First-principles data

* FeB-type ZrGe (100) surface, 10.5 Å thick film: LDA D(E) averaged from about 0.2 eV below to about 0.2 eV above EF 0.571 states/eV per atom
* L12 Ni3Pt (111) surface (No. 221), 8.4 Å thick film: PBE D(E) averaged from about 0.2 eV below to about 0.2 eV above EF 1.701 states/eV per atom, spin polarization around the Fermi energy -75.03 %, maximum atom-resolved spin moment 0.763 Bohr magnetons
* ZrPtGe2 (Pmn21), (100) surface, 6.2 Å film: PBE D(E) averaged from about 0.2 eV below to about 0.2 eV above EF 0.503 states/eV per atom
* CuAu2 (001) surface (No. 15), 9.1 Å thick film: PBEsol D(E) averaged from about 0.2 eV below to about 0.2 eV above EF 0.289 states/eV per atom
* IrCu (P-6m2): WC D(E) averaged from about 0.2 eV below to about 0.2 eV above EF 1.166 states/eV per atom, mean magnitude of the group velocity on the Fermi surface 3.060 10⁵ m/s
* PtNiAl3 (11-20) surface (No. 156), 8.3 Å thick film: LDA D(E) averaged from about 0.2 eV below to about 0.2 eV above EF 0.347 states/eV per atom
* PdNi (10-10) surface (No. 166), 5.3 Å thick film: LDA D(E) averaged from about 0.2 eV below to about 0.2 eV above EF 1.705 states/eV per atom, spin polarization around the Fermi energy -71.44 %, maximum atom-resolved spin moment 0.911 Bohr magnetons
* IrAl3 (111) surface (No. 221), 13.3 Å thick film: revPBE (remark: doubtful: the k-mesh, or the interpolation on it, may be too coarse) D(E) averaged from about 0.2 eV below to about 0.2 eV above EF 0.295 states/eV per atom
* ordered InAs0.5Sb0.5 (010) surface (No. 8), 8.5 Å thick film: PBEsol D(E) averaged from about 0.2 eV below to about 0.2 eV above EF 0.434 states/eV per atom
* orthorhombic Ag3Sn (100) surface, 7.3 Å thick film: PBE+D3 D(E) averaged from about 0.2 eV below to about 0.2 eV above EF 0.319 states/eV per atom
* LaMn2Ge2 (I4/mmm), (101) surface, 3.8 Å film: PBE D(E) averaged from about 0.2 eV below to about 0.2 eV above EF 0.853 states/eV per atom, spin polarization around the Fermi energy -11.71 %, maximum atom-resolved spin moment 3.401 Bohr magnetons
* ordered W0.6Mo0.4 (100) surface (No. 12), 6.4 Å thick film: r²SCAN D(E) averaged from about 0.2 eV below to about 0.2 eV above EF 0.883 states/eV per atom
* Cu2Sb-type MnAlGe: PBE D(E) averaged from about 0.2 eV below to about 0.2 eV above EF 0.502 states/eV per atom, spin polarization around the Fermi energy -43.86 %, maximum atom-resolved spin moment 1.794 Bohr magnetons; vs observed: ordered moment = 1.7 μB (Cu2Sb type, for Mn, M(I) site)
* GaP, (0001)-cut slab, ~13 Å thick, outermost Ga replaced by Al: revPBE D(E) averaged from about 0.2 eV below to about 0.2 eV above EF 0.646 states/eV per atom
* HfMoCN (11-20) surface (No. 156), 8.9 Å thick film: PBEsol D(E) averaged from about 0.2 eV below to about 0.2 eV above EF 0.585 states/eV per atom
* TiS (No. 187): LDA (remark: doubtful) D(E) averaged from about 0.2 eV below to about 0.2 eV above EF 0.198 states/eV per atom